| compound | space group | case | functional | remark | result |
|---|---|---|---|---|---|
| intermetallic HfCrAl4 | Pmma, No. 51 | (001)-oriented surface, 19.7 Å film | HSE12 | - | theoretical VBM–CBM gap 0.0 eV |
| NiGaO3 | - | (001) film, about 9 Å thick ({0001} on the underlying hexagonal axes) | DFT-HSE06 | - | net magnetization 0.2 μ_B/atom |
| cerium aluminum germanide (CeAl2Ge2) | P-3m1, No. 164 | - | BEEF-vdW | - | largest atomic spin magnetic moment 0.951 Bohr magnetons |
| intermetallic Ti4Fe5Ga | P4/mmm, No. 123 | (110)-oriented surface, 6.2 Å film | PET-OMat-S (machine-learned potential) | - | surface energy 2.4 J m⁻² |
| BaMoF6 | R-3 | - | MACE-MPA-0 (machine-learned potential) | - | lowest zone-center optical phonon frequency (negative if imaginary) 31.15 cm^-1 |
| lutetium indium oxide (Lu6In2O) | Fm-3m, No. 225 | - | DFT-r2SCAN | - | cell volume per atom 23 Å^3/atom |
| InS3Si | P-31m, No. 162 | Al at the Si position (AlSi), 1 in 6 | DFT (LDA) | doubtful: it includes the strain energy of another functional's geometry | ΔE_sub 0.5 eV |
| strontium telluride (SrTe2) | I4/mcm, No. 140 | (100)-oriented surface, 6.9 Å film | PBEsol+D3 | - | theoretical E_g^dir 1.190 eV |
| indium gallium aluminum nitride (In3GaAl2N6) | C2, No. 5 | (100)-oriented surface, 9.9 Å film | r²SCAN+D3(BJ) | - | surface energy 2.1 J m⁻² |
| intermetallic Zr4TiZn | Cmmm, No. 65 | neutral vacant Zr site (VZr) (site 1 of 2), 36-atom cell, from the pure elements | DFT-HSE06 | doubtful: it includes the strain energy of another functional's geometry | formation energy 2.3 eV |
| barium iridium nickel silicide (BaIrNiSi2) | I-4m2, No. 119 | - | DFT-PBEsol | without LO-TO splitting | highest Γ-point phonon frequency 395 cm^-1 |
| hafnium telluride (HfTe3) | P2_1/m, No. 11 | - | r²SCAN+D3(BJ) | - | theoretical VBM–CBM gap 0.0 eV |
| Al3Ga2InN12Sc6 | P-1, No. 2 | - | rev-vdW-DF2 | doubtful: the cell isn't fully relaxed | E_f -1.4 eV atom⁻¹ |
| Cs2GeCl5Br | I4mm | (100) surface, 3.7 Å film | DFT-PBEsol | - | conduction band minimum below the vacuum level 4.2 eV |
| BC4KN4 | I4_1/a, No. 88 | neutral vacant C site (VC), 40-atom cell, from the pure elements | DFT-r2SCAN | - | formation energy 2.5 eV |
| C4O3Ti8 | C2/m, No. 12 | neutral vacant C site (VC) (site 3 of 3), 30-atom cell | HISS | - | electronic DOS in a window of about ±0.4 eV centered on the Fermi energy 0.348 states/eV per atom |
| Nb2S4Se4SnTi | C2/m, No. 12 | - | r²SCAN+rVV10 | - | Sn–neighbour distance averaged over the 6 closest atoms 2.547 angstrom; Ti–neighbour distance averaged over the 6 closest atoms 2.448 angstrom |
| indium gallium phosphide (InGa5P6) | Pmm2, No. 25 | neutral vacant P site (VP) (site 1 of 4), 24-atom cell | r²SCAN0 | doubtful | theoretical widest gap in the density of states around E_F 0.640 eV; total spin magnetic moment of the cell 0.500 Bohr magnetons; largest atomic spin magnetic moment 0.097 Bohr magnetons |
| Ru6IrAg | P4/mmm | Cu substituting for Ag, 1 in 4 | DFT-PBEsol | - | electronic DOS in a window of about ±0.4 eV centered on the Fermi energy 1.160 states/eV per atom |
| Y2TeSe | P4mm | I substituting for Te, 1 in 8 | HISS | - | electronic DOS in a window of about ±0.4 eV centered on the Fermi energy 0.388 states/eV per atom |
| LiSn2BiSe4 | P2/m | Hf substituting for Bi, 1 in 4 | N12 | - | ΔE_sub -1.6 eV |
| 2H-NbS2 | P63/mmc | C substituting for S, 1 in 16 | rVV10 | - | a-axis lattice constant 3.389 angstrom; lattice parameter c 11.99 angstrom; mean distance between the dopant and its 3 nearest neighbours 2.028 angstrom; relative change in volume per atom 0.615 % |
| MgSO4 | I41/amd | (110) surface, 7.0 Å film | HISS | doubtful: it includes the strain energy of another functional's geometry | surface energy 0.5 J m⁻² |
| GeNTi2 | R-3m, No. 166 | neutral vacant N site (VN), 28-atom cell, from the pure elements | r²SCAN+rVV10 | - | formation energy 4.4 eV |
| cesium tin selenide (CsSnSe3) | P-1, No. 2 | - | DFT-HSE06 | - | cell volume per atom 37 Å^3/atom |
| magnesium rhodium antimonide (MgRhSb) | F-43m, No. 216 | (110)-oriented surface, 10.9 Å film | DFT-r2SCAN | - | electronic DOS in a window of about ±0.2 eV centered on the Fermi energy 0.662 states/eV per atom |
| double perovskite La2NaO6Ru | - | Re at the Ru position (ReRu), 1 in 4 | DFT-HSE06 | not the ground state | ΔE_sub -1.9 eV |
| ordered CdS0.5Se0.5 | Pmmn, No. 59 | (100)-oriented surface, 3.9 Å film | DFT-r2SCAN | - | conduction band minimum below the vacuum level 4.2 eV |
| intermetallic Ni5AgIn9 | P31m, No. 157 | - | DFT-r2SCAN | - | electronic DOS in a window of about ±0.4 eV centered on the Fermi energy 0.299 states/eV per atom |
| GeLa3N | P4/mbm, No. 127 | (100)-oriented surface, 10.5 Å film | r²SCAN+rVV10+SOC | - | electronic DOS in a window of about ±0.2 eV centered on the Fermi energy 0.811 states/eV per atom |
| Cu2LaO4S2Sb2 | I4/mmm, No. 139 | neutral vacant Sb site (VSb), 44-atom cell | DFT (LDA) | - | electronic DOS in a window of about ±0.4 eV centered on the Fermi energy 0.399 states/eV per atom |
| intermetallic CsRbPtBi2 | Cmcm, No. 63 | - | r²SCAN+rVV10 | doubtful: it includes the strain energy of another functional's geometry | E_f -0.5 eV atom⁻¹ |